HSE06 predicts that near-interface V_O, monoclinic HfO₂(001) on amorphous SiO₂ (0.7 Å from interface 1 on the m-HfO₂ side, 2-fold Hf-coordinated site) (remark: one site in one model; this method missed its lab check) has a vertical level above valence band of monoclinic HfO2 (charge +2 to +1) of 5.27 eV, a relaxation energy after the vertical transition (charge +2 to +1) of 1.36 eV, a vertical level above valence band of monoclinic HfO2 (charge +1 to +2) of 2.35 eV, a relaxation energy after the vertical transition (charge +1 to +2) of 1.57 eV and a mass-weighted displacement ΔQ between the charge states (+2/+1) of 5.8 amu^½ Å.

r²SCAN predicts that beta-TiCu₄ (structure optimized with r2SCAN, axes chosen so that c > a > b) has a product ρλ of resistivity and mean free path (constant mean free path, along a) of 17.6 ×10⁻¹⁶ Ω m², a product ρλ of resistivity and mean free path (constant mean free path, along b) of 12.4 ×10⁻¹⁶ Ω m², a product ρλ of resistivity and mean free path (constant mean free path, along c) of 18.9 ×10⁻¹⁶ Ω m² and a product ρλ of resistivity and mean free path (constant mean free path, from the conductivity's mean over directions) of 15.7 ×10⁻¹⁶ Ω m².

LAK on r2SCAN geometries predicts that an O atom (bonded to 2 In and 1 Ga; 3.27 Å from the defect) at interstitial H (charge +1; as a hydroxyl; nearest metals Zn at 2.6 Å, Zn at 2.6 Å, Zn at 2.7 Å, In at 2.9 Å and Ga at 3.1 Å) in amorphous InGaZnO₄ quenched at 270 K/ps (remark: such values missed their lab check; a learned potential made the glass) has a quadrupole coupling C_Q of ¹⁷O of 3.71 MHz.

optB88-vdW//rev-vdW-DF2 predicts that the surface reaction MoO(HCl)NCl(ads) → MoONCl(ads) + HCl(ads) on Mo/N-terminated β-Mo₂N(001) (remark: this method puts whole depositions too far uphill; a bond is so stretched that an adsorbate may be little more than its pieces) has a reaction energy (each species adsorbed separately) of -0.08 eV.

r2SCAN on r2SCAN+rVV10 geometries gives a C atom (bonded to 3 H and Al, and to Si of the surface) of intact adsorbed AlMe2Cl on bare β-Si3N4(0001) (coverage 0.67 per nm²) (remark: the surface is metastable, as it has a lower form; at best metastable, as a reacted form is lower) a Bader charge of C (ground state) of -0.80 e, a Bader charge of C (with the core hole, counting its charge) of -1.49 e and an adsorbate's gain of Bader electrons with the core hole (which overstates the charge transfer) of 0.25.

DD-r2SCAN gives Al-site Hf (Hf_Al) in theta-aluminium oxide (ground-state configuration in each charge state) (remark: not checked against measurements) a transition level above valence band (+1/0) of 6.88 eV, a pressure coefficient of the transition level's height above the valence band (+1/0) of 5 meV/GPa and a pressure coefficient of the transition level's depth below the conduction band (+1/0) of 40 meV/GPa.

r2SCAN-D4//ωB97X-D3(BJ) gives the gas-phase dissociation Ga(O)Me → GaO + CH3 (remark: not checked against measurements) a bond dissociation energy at 0 K of 2.73 eV.

r2SCAN with a full core hole predicts that an O atom (neighbours Ga at 1.88 Å (which has 5 O), Zn at 1.92 Å (4 O), In at 2.10 Å (5 O)) in a-InGaZnO (In:Ga:Zn = 1:1:2) (undefected host, quenched structure no. 1, broadening width 1 eV, energies corrected to reproduce the experimental peak in ZnO) (remark: not checked against measurements; a learned potential made the glass) has a peak cross-section of the O K-edge absorption (1st of 4 peaks) of 0.93 Mb, a peak cross-section of the O K-edge absorption (2nd of 4 peaks) of 0.68 Mb, a peak cross-section of the O K-edge absorption (3rd of 4 peaks) of 0.82 Mb and a peak cross-section of the O K-edge absorption (4th of 4 peaks) of 0.59 Mb.

r2SCAN+rVV10 predicts that the short-circuited Ir/o-Hf₀.₅Zr₀.₅O₂/Ir heterostructure (polar Pca2_1 phase, all layers (001)-oriented) (8 cation layers, ordered alloy, fcc Ir strained to match the film, abrupt interfaces, single domain, polarization referenced to cubic fluorite, layers numbered along the polarization direction) (remark: not checked against measurements; the electrode is strained by up to 7.4%; an electrode reconstructed) has an out-of-plane polar cation-anion offset in cation plane 2 of 0.31 Å, an out-of-plane polar cation-anion offset in cation plane 3 of 0.32 Å, an out-of-plane polar cation-anion offset in cation plane 4 of 0.32 Å, an out-of-plane polar cation-anion offset in cation plane 5 of 0.33 Å, an out-of-plane polar cation-anion offset in cation plane 6 of 0.34 Å and an out-of-plane polar cation-anion offset in cation plane 7 of 0.35 Å.

PBEsol predicts that cerium-doped HfO₂, orthorhombic, space group Pbcn (No. 60), 3.12% cation-site doping (zero pressure, one Hf₃₁CeO₆₄ SQS) (remark: not checked against measurements) has an energy relative to the polar Pca21 phase of 63.1 meV per formula unit.

harmonic transition-state theory on rev-vdW-DF2 predicts that the reaction Ir(hfac)(CO)2* → Ir(hfac)(CO)* + CO* on Ir(111) (hfac: hexafluoroacetylacetonate) (remark: this method missed its lab check on barriers) has a log10 of the forward rate constant in s⁻¹ (200 °C) of 9.6, a log10 of the forward rate constant in s⁻¹ (300 °C) of 10.3, a log10 of the forward rate constant in s⁻¹ (400 °C) of 10.7, a log10 of the backward rate constant in s⁻¹ (300 °C, per site at unit coverages) of 8.2 and a log10 of the reaction probability per collision from the gas (300 °C) of 0.0.

HSE06-D3//r2SCAN+rVV10 gives atomic N adsorbed on hydroxylated bixbyite In2O3(111), with 3.4 bridging OH per nm² (coverage 0.56 per nm²) (remark: not checked against measurements; the gap nearly closes, so it's sensitive to the cell and method; a bond of the surface opens) an adsorption energy (negative if bound) of -2.21 eV and an adsorption energy (against half a free N2 molecule) of 2.69 eV.

PBEsol gives N-for-C substitution in a monoclinic HfO₂(001) stack with Ti₃AlC(001) electrodes on both sides (at a depth of 2.1 Å into the electrode from interface 1, bonded to 6 Ti, 7.5×10¹³ cm⁻²) (remark: one site in one model; the oxide holds a little charge at the Fermi level; only its sign was checked against measurements) a shift of the electron barrier (positive if the effective work function rises) of 0.00 eV.

transition-state theory on r2SCAN+rVV10 predicts that the etch step (*O)2SiF2 + SF4(g) → (*O)SiF3 + *OSF3 (SF4 breaking the Si-O back bond) on hydroxylated α-quartz SiO₂(0001) (9.7 geminal silanols/nm²) (1.44 nm² surface cell) (remark: this method missed its lab check on barriers) has a log10 of the rate of crossing the barrier in s⁻¹ (from the gas at 1 Torr, per free site, 25 °C) of -29.0, a log10 of the rate of crossing the barrier in s⁻¹ (from the gas at 1 Torr, per free site, 250 °C) of -16.7, a log10 of the rate of crossing the barrier in s⁻¹ (from the gas at 1 Torr, per free site, 600 °C) of -9.9, a log10 of the rate constant of crossing the barrier in s⁻¹ (from the adsorbed state, 25 °C) of -26.5, a log10 of the rate constant of crossing the barrier in s⁻¹ (from the adsorbed state, 250 °C) of -10.5 and a log10 of the rate constant of crossing the barrier in s⁻¹ (from the adsorbed state, 600 °C) of -1.9.

LDA on r2SCAN+rVV10 geometries predicts that an unsupported (111) nanosheet comprising 4 cationic layers of m-HfO₂ (P21/c) (clean surface) (remark: not checked against measurements) has a surface energy (mean of both faces) of 1.6 J/m², an energy relative to the bulk monoclinic (P21/c) phase of 625.5 meV per cation and a magnitude of the difference between its faces' vacuum levels of 0.00 eV.

DD-PBE0 on HSE06 geometries predicts that the Ge self-interstitial (Geᵢ) in germanium-I (at the measured lattice, charge +1, spin 1/2, about Cs symmetry, nucleus: Ge with 6 Ge at 2.47 to 2.88 Å, part of the defect, 2.49 Å from the atom with the most spin) (remark: this charge is never the stable one; the isotropic part lacks core polarization) has an isotropic ⁷³Ge hyperfine coupling a of 1.94 MHz and an axial ⁷³Ge hyperfine coupling b (A∥ = a + 2b) of -4.05 MHz.

unimolecular rate theory on ωB97M(2)//PBE0-D3(BJ) gives gaseous AlF3 (10 Pa mixed with 100 Pa of N₂) (remark: the same calculation in ωB97M-V missed its lab check on main-group rates) a log10 of an upper bound on the total one-step unimolecular decomposition rate in s⁻¹ (100 °C) of -73.7, a log10 of an upper bound on the total one-step unimolecular decomposition rate in s⁻¹ (200 °C) of -55.3, a log10 of an upper bound on the total one-step unimolecular decomposition rate in s⁻¹ (300 °C) of -43.4 and a log10 of an upper bound on the total one-step unimolecular decomposition rate in s⁻¹ (400 °C) of -35.0.

ωB97M(2)//PBE0-D3(BJ) predicts that the gas-phase reaction [TiMe4]2 → 2 TiMe4 (remark: not checked against measurements) has a dissociation enthalpy at 298 K of 25.8 kJ/mol.

DD-r2SCAN predicts that Zr-site Re (Re_Zr) in monoclinic zirconium oxide (P2₁/c, monoclinic) (total spin moment of 1 μB in the +2 charge state and 2 μB in the +1 charge state) (remark: such values missed their lab check) has a relaxation energy (charge +2, from the geometry of charge +1) of 0.98 eV, a Huang Rhys factor (charge +2, from the geometry of charge +1) of 20, an effective phonon energy (charge +2, along the +2/+1 configuration coordinate) of 43 meV, a relaxation energy (charge +1, from the geometry of charge +2) of 1.05 eV, a Huang Rhys factor (charge +1, from the geometry of charge +2) of 22 and an effective phonon energy (charge +1, along the +2/+1 configuration coordinate) of 42 meV.

r2SCAN+rVV10 gives a surface Si atom (bonded to Cl and 2 Si, and to C of the adsorbate; 1.8 Å below the adsorbate-free surface's top heavy atom) beside reacted EtCOOH (inserted into a surface Si-Si bond) on Si(100)-(2×1), with one Cl on each dimer atom (coverage 0.85 per nm²) (remark: other products may be lower) a bond length Si-Cl of 2.05 Å, a shortest bond length Si-Si of 2.32 Å, a longest bond length Si-Si of 2.38 Å and a bond length Si-C (to the adsorbate) of 1.91 Å.

harmonic transition-state theory on optB88-vdW//rev-vdW-DF2 gives the reaction Ru(PhEt)* + O* → Ru* + cyclo[C(CH2CH3)(O)CHCHCHCHCH]* on Ru(0001) (PhEt: ethylbenzene) (remark: the same calculation in rev-vdW-DF2 missed its lab check on barriers; only an estimate, as no saddle converged) a log10 of the forward rate constant in s⁻¹ (200 °C, per site at unit coverages) of -11.3, a log10 of the forward rate constant in s⁻¹ (300 °C, per site at unit coverages) of -7.4, a log10 of the forward rate constant in s⁻¹ (400 °C, per site at unit coverages) of -4.6 and a log10 of the backward rate constant in s⁻¹ (300 °C, per site at unit coverages) of 3.6.

PBEsol gives Ti-doped wurtzite Al₀.₆₇Sc₀.₃₃N with Ti on 6.25% of cation sites and charge-compensating vacancies on 2.08% of cation sites (zero pressure, one Al₂₈Sc₁₆Ti₃N₄₈ SQS) (remark: the same calculation in r2SCAN+rVV10 missed its lab check) an optical permittivity perpendicular to c of 5.78 and an optical permittivity along c of 6.22.

r2SCAN with HSE06 band edges gives B-site Ru (Ru_B) in zinc-blende boron monophosphide a highest stable charge of 1 e and a lowest stable charge of -1 e.

rev-vdW-DF2 on r2SCAN+rVV10 geometries gives the reaction Si-N + H2O → Si-OH + H-N of one molecule with one Si-N bond in a-SiBCN containing 8 at.% H (Si₂₈B₂₄N₅₄C₈H₁₀ cell) (for one 1.74 Å Si–N linkage taken as typical, its attacked Si having 4 bonds to N and its outgoing N having 1 to B and 2 to Si, at 116° and 121° to the linkage) (remark: not checked against measurements; the glass is a bond-switching model; other bonds change too; this glass's gap and easiest reactions may be those of defects) an energy of the molecule beside the bond before it reacts (relative to the free gas and the empty glass) of 0.16 eV.

HSE06 ΔSCF predicts that an O atom (bonded to 1 P at 1.61 Å and 1 Si at 1.62 Å with an angle of 143°; bonded to the added P; 4.2 Å into the amorphous SiO2 from the interface) at a Si dangling bond (backed by three O) with P in place of the Si (charge 0; 3.1 Å into the amorphous SiO2 from the interface) in a stack of SiO₂ film on the Si(001) substrate (remark: atoms' shifts narrowly missed their lab check; one small model of the interface) has a core-level O 1s binding-energy shift (relative to the mean line inside the amorphous SiO2 without the defect) of -0.23 eV.

HSE06 + Boltzmann transport with a constant mean free path gives titanium diphosphide (Pnma, orthorhombic) (structure optimized with r2SCAN, axes chosen so that c > a > b) (remark: the same calculation in r2SCAN missed its lab check; so anisotropic that a polycrystal's value can lie far from the mean) an ordinary weak-field Hall coefficient at 295 K (negative if electron-like) (field along a) of 1.72 ×10⁻¹⁰ m³/C, an ordinary weak-field Hall coefficient at 295 K (negative if electron-like) (field along b) of -24.8 ×10⁻¹⁰ m³/C, an ordinary weak-field Hall coefficient at 295 K (negative if electron-like) (field along c) of -17.2 ×10⁻¹⁰ m³/C and an ordinary weak-field Hall coefficient at 295 K (negative if electron-like) (averaged over directions) of -13.4 ×10⁻¹⁰ m³/C.

r2SCAN+rVV10 predicts that one Na atom on free-standing monolayer 1H-MoS2 with Nb in place of one Mo (at the transition state for passing through) has a distance from the sheet's mid-plane of 0.00 Å, a Bader charge of Na of 0.73 e, a Hirshfeld moment of Na of 0.00 μB, a net spin moment of 0 μB, a shortest Na-Nb distance of 2.20 Å and a shortest Na-Mo distance of 2.25 Å.

transition-state theory on r2SCAN+rVV10 gives bis(ethylcyclopentadienyl)ruthenium adsorbed on a full inhibitor layer of ethanol (bound by EtOH → C2H5O* + ½ H2; 6.7 per nm²) on TiN(100) (clean surface) (1.78 nm² supercell) (remark: not checked against measurements; with estimated vibrations) a log10 of the rate constant of molecular desorption in s⁻¹ (150 °C) of 12.1.

HSE06 predicts that interstitial H in wurtzite ZnO (P63mc) has a highest stable charge of 1 e and a lowest stable charge of 0.00 e.

PBEsol (partly with r2SCAN force constants) + T-matrix and Boltzmann transport gives N-site Cl (Cl_N) in wurtzite aluminium nitride (charge q = 0, with off-site relaxation of Cl, n_def = 1×10²⁰ cm⁻³, avg. over directions) (remark: the same calculation in r2SCAN missed its lab check; the change in the bonds probably reaches beyond the atoms calculated) a lattice thermal conductivity at 300 K (free paths limited by boundaries to 20 nm) of 23.1 W/(m K), a lattice thermal conductivity at 300 K (free paths limited by boundaries to 100 nm) of 40.5 W/(m K) and a lattice thermal conductivity at 300 K (free paths limited by boundaries to 1000 nm) of 56.3 W/(m K).

optB88-vdW//PBE0-D3(BJ) predicts that the gas-phase reaction Ir(C2H4)2Cp → Ir(C2H4)Cp + C2H4 (remark: not checked against measurements) has a reaction enthalpy at 298 K of 192.7 kJ/mol.

r2SCAN with HSE06 band edges gives Re on Ti's site in anatase TiO2 (I41/amd) a highest stable charge of 3 e and a lowest stable charge of 0.00 e.